With HSE06, we obtain for the (11-20) surface of Zr2IrAuSn2 [R3m] (4.5 Å thick film) (remark: doubtful: the step to a band edge, which was taken from another method's bands, may not hold here) an IP of 4.24 eV.
Calculations on a two-dimensional (2D) nanosheet of ordered Cd0.5Zn0.5Cl2 [C2/m] (1 ML) with PBE+D3(BJ) yield an IP of 7.84 eV.
With PBE, we obtain for the (110) surface of chalcopyrite-type zinc silicon diphosphide (9.5 Å thick film) an IP of 5.58 eV.
With PBE, we obtain for the (11-20) surface of ScH2Cl [P6/mmm] (5.4 Å thick film) an IP of 4.66 eV.
Calculations on the (100) surface of ordered In0.5Al0.5P [Pmn2_1] (4.0 Å thick film) with PBE yield an IP of 5.64 eV.
With HSE06, we obtain for the (11-20) surface of ScGaN2 [P3m1] (8.5 Å film) an IP of 5.00 eV.
With LDA, we obtain for the (11-20) surface of CuPt-ordered In0.5Ga0.5Sb (8.9 Å thick film) an IP of 4.77 eV.
In experiments on AlSb (F-43m), the ionisation energy is 5.2 eV. Calculations on the (11-20) surface of wurtzite aluminium antimonide (6.5 Å thick film) with RPBE yield an IP of 4.94 eV.
As measured, TiO2 (anatase, I41/amd) has an ionisation energy of 7.3 eV (valence band maximum relative to vacuum). Calculations on the (100) surface of TiO2(B) [C2/m] (5.8 Å film) with LDA yield an IP of 8.28 eV.
Calculations on the (100) surface of Ga3P2As [I-4m2] (7.8 Å film) with SCAN yield an IP of 5.37 eV.
Experiment gives AlN (P63mc) an ionisation energy of 9.5 eV (air-exposed epitaxial film, unchanged after sputter and anneal, synchrotron ARUPS). With PBE+rVV10L, we obtain for the (10-10) surface of aluminium nitride (10.8 Å thick film) an IP of 5.70 eV.
With r2SCAN, we obtain for the (100) surface of CuBiOTe [P4/nmm] (4.0 Å thick film) an IP of 3.72 eV.